Calculations on AcBi2Cu (space group #129) with GGA-PBEsol yield a lowest intraband plasma frequency over all polarization directions of 2.15 eV, a free-carrier plasma frequency along the direction where it is highest of 5.89 eV, an rms group velocity of electrons at the Fermi energy of 9.64 10⁵ m/s, a product of bulk resistivity and electron mean free path of 21.2 10⁻¹⁶ Ω m², a resistivity–mean free path product along the most favorable axis of 15.7 10⁻¹⁶ Ω m² and a ρ_0λ along the worst transport axis of 70.5 10⁻¹⁶ Ω m².
Calculations on CaCu3Zn2 (space group #65) (wavelength: 800, thickness: 10) with GGA-PBEsol yield a b* value of 20, a CIE 1976 a,b chroma of 20, a flat-surface solar absorptance of 21 %, a visible light transmittance of a film 10 nm thick of 50 %, a spectral bandwidth of optical hyperbolicity of 0.00 eV and a polarised reflectance contrast ΔR at 800 nm of 10 points.
With r2SCAN with spin-orbit coupling, we obtain for InK2Te4Tl (space group #121) a r2SCAN spin splitting at the valence band maximum of 9 meV, a r²SCAN spin-splitting energy ΔE at the CBM of 0.000 meV, a r²SCAN conduction-band-edge Rashba constant of 0.08 eV Å, a r²SCAN single-axis weight of the spin polarisation at the bottom of the conduction band of 50 % and an overall single-axis fraction of the CBM spin texture (r2SCAN) of 50 %.
Calculations on H2Ra (space group #129) with r²SCAN yield a volume of 20.9 Å³ per atom.
Calculations on BiPoTh (space group #129) with r2SCAN+rVV10 yield a formation energy with respect to competing phases of -18 meV atom⁻¹.
Calculations on CuTe6Zr3 (space group #157) (compare: mixture) with RPBE against the same mixture yield a RPBE energy relative to the mixture of competing phases of 38 meV atom⁻¹.
Calculations on PbFCl-type BrCaF with r²SCAN yield a crystal density of 3.71 g/cc, a formation energy with respect to competing phases of -24 meV atom⁻¹ and a cohesive energy (E_coh) of 4.73 eV per atom.
Calculations on PRhS (space group #198) (temperature: 300) with r²SCAN yield a Γ_4ph/Γ_total of heat-carrying phonons at room temperature (r2SCAN, BTE) of 2 % and a r2SCAN BTE mean free path Λ_50 at 50% thermal conductivity accumulation at room temperature of 197.6 nm.
With r²SCAN, we obtain for MgNb2O9Pb3 (space group #12) (remark: without LO-TO splitting) a highest Γ-point phonon frequency of 818 cm^-1.
With r²SCAN, we obtain for H2Pd3 (space group #164) a heat of formation of -0.06 eV per atom.
Calculations on Ba2Mg3MnSb4 (space group P3m1) with r2SCAN+rVV10 yield a crystal density of 4.67 g/cc, a formation energy with respect to competing phases of 27 meV atom⁻¹ and a cohesive energy (E_coh) of 3.33 eV per atom.
Calculations on FGaSr (space group #63) with r²SCAN yield a heat of formation of -2.29 eV per atom.
Calculations on Ru2Si3Y3 (space group #63) with r²SCAN yield an rms group velocity of electrons at the Fermi energy of 3.10 10⁵ m/s and a plasma frequency anisotropy ω_p,mid/ω_p,min of 1.1.
Calculations on Br6Cs2LiLu (space group #225) with r2SCAN+rVV10 yield a crystal density of 4.78 g/cc, a formation energy with respect to competing phases of -18 meV atom⁻¹ and a cohesive energy (E_coh) of 3.74 eV per atom.
With r2SCAN+U, we obtain for F5Li5OV (space group #123) a calculated VBM–CBM gap of 2.19 eV.
Calculations on AgNa2Se4V (space group #7) with r2SCAN+rVV10 yield a volume of 25.0 Å³ per atom.